DFT results

Q: What does r2SCAN give for interstitial H at the metastable form of the coincidence interface of IrAl(110) with O-terminated α-quartz SiO2(0001) (one solute atom per 1.27 nm², matched at 10:6 surface cells, rotated by 0°, SiO2 strained by 1.4% and -0.6%) (remark: not checked against measurements; an idealized interface, with no sites tried inside the SiO2; the partner has distorted; the clean interface may be only metastable; the host has moments that may be an artifact; the fracture surfaces are metastable; the conductor would break within itself first; the bare oxygen-rich face may have a lower form)?
A: The fracture-surface segregation energy of an interstitial solute relative to bulk IrAl, solute on the IrAl side (negative if bound) is -2.83 eV.